compound; space group; case; functional; remark; result
ordered MoS0.5SeTe0.5; P3m1, trigonal; neutral interstitial F (F_i), 24-atom cell, from the pure elements; PBE+D3(BJ); -; formation enthalpy 0.1 eV
ordered GaSe0.625S0.375; P3m1, trigonal; -; PBE+D3(BJ); -; "length of lattice vector a 3.716 Å; length of lattice vector c 31.49 Å"
PbCdSSe; R3m, rhombohedral; -; MACE-MPA-0+D3(BJ) (machine-learned potential); -; "C44 30.44 GPa; Poisson's ratio (Hill) 0.329; polycrystalline longitudinal sound velocity 3.547 km s⁻¹; isotropic aggregate VS 1.791 km s⁻¹; elastic Debye temperature θD 206.9 K"
ordered ZnTe0.75Se0.25; P-43m, cubic; -; GGA-PBEsol; -; E_form -0.5 eV atom⁻¹
Na3LiO2; Pn-3m; -; MACE-MPA-0 (machine-learned potential); -; Γ-point frequency of the computational cell's topmost phonon branch 367.3 cm-1
HfCoGa; P-62m; (10-10) surface, 11.9 Å film; GGA-PBEsol; -; work function 4.2 eV
(010) Ga2AlAs3 surface; Imm2, orthorhombic; 12.1 Å film; GGA-PBEsol; -; specific surface energy 0.7 J m⁻²
GeSi2N4; Pm, monoclinic; neutral Si vacancy defect (v_Si) (site 2 of 4), 42-atom cell; r²SCAN; -; "net magnetic moment of the simulation cell (spin only) 4 μ_B; highest spin moment of any atom 0.677 μ_B"
(100) MnP-type PtSi surface; -; 5.7 Å film; RPBE; -; near-Fermi-level density of states (DOS, window half-width ≈ 0.2 eV) 0.641 states/eV per atom
Tl2SnCl6; Fm-3m, cubic; -; LDA; -; calculated band-gap energy 1.7 eV
ordered Hf0.5Zr0.5GeO4; I-4m2, tetragonal; In substitutional on Ge (In_Ge) (site 1 of 2), 1 in 6; LDA; doubtful; "net magnetic moment of the simulation cell (spin only) 0.222 μ_B; highest spin moment of any atom 0.032 μ_B"
3C-SiC; F-43m, cubic; -; LDA; -; "Γ-point frequency of the computational cell's topmost phonon branch 834.2 cm-1; ΔE_mix vs. Fd-3m C and Fd-3m Si -256.3 meV per atom"
ordered Nb3Al0.5In0.5; Pm-3, cubic; -; GGA-PBEsol; -; cell volume per atom 18 A^3/atom
CSi2O6; C2; neutral Si vacancy, 36-atom cell; GGA-PBEsol; -; "avg. 1NN radial relaxation around the defect (+ outward, − inward) -0.127 Å; largest atomic shift in the host crystal 0.336 Å"
(110) LiRuGa2 surface; Fm-3m, cubic; 10.7 Å film; MACE-MPA-0 (machine-learned potential); -; specific surface energy 0.9 J m⁻²
(101) BaCr2As2 surface; I4/mmm, tetragonal; 7.6 Å film; LDA; not the ground state; "near-Fermi-level density of states (DOS, window half-width ≈ 0.2 eV) 0.762 states/eV per atom; spin polarization ratio near the Fermi energy -3.27 %; highest spin moment of any atom 3.337 μ_B"